Calculated properties

InGaZnO4 in the amorphous phase, Ga atom (bonded to 4 O; 2.68 Å from the defect) at interstitial H (charge -1; as a hydroxyl; nearest metals Ga at 2.4 Å, Ga at 2.5 Å, Ga at 2.7 Å, In at 2.8 Å and Ga at 2.9 Å) by r2SCAN (remark: such values missed their lab check; a learned potential made the glass; it may ionize in a larger cell; metals trap two of the electrons, and in HSE06 such forms are almost never as stable as charge +1) => quadrupole coupling C_Q of ⁷¹Ga 20.7 MHz, field-gradient asymmetry η 0.79